Computed values

RbHg₂ [P6/mmm] was studied in r2SCAN, where its net moment equals 0.00 μB per atom.

Within optB86b-vdW, 2H-tantalum(IV) telluride is found to have a net moment of 0.00 μB per atom.

Within r²SCAN+U, NaNiIO₆ [P312] is found to have a net moment of 0.00 μB per atom.

Within r²SCAN+rVV10, β-MgMoO4 [C2/m] is found to have a net moment of 0.00 μB per atom.